With r²SCAN+rVV10, we obtain for HgGaBr (P3m1) an elastic modulus C$_{44}$ of 12.64 GPa, a Poisson's ratio (Voigt–Reuss–Hill average) of 0.350, a polycrystalline longitudinal sound velocity of 2.081 km s⁻¹, a polycrystalline shear wave velocity of 0.999 km s⁻¹ and an elastic-constant Debye temperature T$_{D}$ of 109.4 K.

Calculations on MoTi$_{2}$In (P4/mmm, No. 123) with PET-OMat-S (machine-learned potential) yield an elastic modulus C$_{44}$ of 59.96 GPa, a Poisson's ratio (Voigt–Reuss–Hill average) of 0.285, a polycrystalline longitudinal sound velocity of 5.237 km s⁻¹, a polycrystalline shear wave velocity of 2.873 km s⁻¹ and an elastic-constant Debye temperature T$_{D}$ of 366.1 K.

Calculations on AlZn$_{3}$Ni$_{4}$ (I4/mmm, No. 139) with SevenNet-l3i5 (machine-learned potential) yield an elastic modulus C$_{44}$ of 75.61 GPa, a Poisson's ratio (Voigt–Reuss–Hill average) of 0.390, a polycrystalline longitudinal sound velocity of 5.106 km s⁻¹, a polycrystalline shear wave velocity of 2.171 km s⁻¹ and an elastic-constant Debye temperature T$_{D}$ of 318.4 K.

Calculations on Nb$_{2}$Ta$_{3}$VC$_{3}$ (P3m1, No. 156) with PET-OMat-S (machine-learned potential) yield an elastic modulus C$_{44}$ of 73.25 GPa, a Poisson's ratio (Voigt–Reuss–Hill average) of 0.310, a polycrystalline longitudinal sound velocity of 5.649 km s⁻¹, a polycrystalline shear wave velocity of 2.965 km s⁻¹ and an elastic-constant Debye temperature T$_{D}$ of 413.7 K.

With DFT (PBEsol), we obtain for In$_{2}$CuAg (I4/mmm, No. 139) an elastic modulus C$_{44}$ of -6.83 GPa, a free-carrier plasma energy averaged over all directions of 8.875 eV, a Drude ħω_p (ab-plane component) of 8.975 eV, a Drude plasma energy ħω_p along the c axis of 8.671 eV, an orientationally averaged ρλ figure of merit of 8.265 10⁻¹⁶ Ω m² and a resistivity–mean free path product in the basal plane of 8.171 10⁻¹⁶ Ω m².

With PET-OMAD-S (machine-learned potential), we obtain for ordered Ta$_{0.5}$Nb$_{0.5}$Ni (P4/mmm, No. 123) an elastic modulus C$_{44}$ of 96.97 GPa, a Poisson's ratio (Voigt–Reuss–Hill average) of 0.352, a polycrystalline longitudinal sound velocity of 4.944 km s⁻¹, a polycrystalline shear wave velocity of 2.363 km s⁻¹ and an elastic-constant Debye temperature T$_{D}$ of 329.4 K.

With EAM (force field), we obtain for AgPd$_{2}$Zr (I4/mmm, No. 139) an elastic modulus C$_{44}$ of 61.85 GPa, a Poisson's ratio (Voigt–Reuss–Hill average) of 0.401, a polycrystalline longitudinal sound velocity of 4.353 km s⁻¹, a polycrystalline shear wave velocity of 1.769 km s⁻¹ and an elastic-constant Debye temperature T$_{D}$ of 229.5 K.

Calculations on CdNa$_{2}$OTe (P4/mmm, No. 123) with DFT (PBEsol) yield an elastic modulus C$_{44}$ of 35.77 GPa, a Poisson's ratio (Voigt–Reuss–Hill average) of 0.263, a polycrystalline longitudinal sound velocity of 4.161 km s⁻¹, a polycrystalline shear wave velocity of 2.358 km s⁻¹ and an elastic-constant Debye temperature T$_{D}$ of 291.5 K.